| formula | case | method | remark | Bader charge of the reacting Ru atom at the transition state [e] | Bader charge of the reacting O atom at the transition state [e] | Bader charge of the reacting Hf atom at the transition state [e] | Bader charge of the reacting C atom at the transition state [e] |
|---|---|---|---|---|---|---|---|
| bare Ru(0001) slab | reaction [C6H15O3Si]* + HfCp2Me2 → Me* + [C6H15O3Si]Hf(C5H5)2Me* (HfCp2Me2 = bis(cyclopentadienyl)dimethylhafnium) at a full inhibitor layer of trimethoxy(propyl)silane (bound by Si(nPr)(OMe)3 → SiC6H15O3* + ½ H2; 1.9 per nm²), 1.57 nm² cell | r²SCAN+rVV10 | an unconfirmed saddle | 0.08 | -1.41 | 2.18 | -0.44 |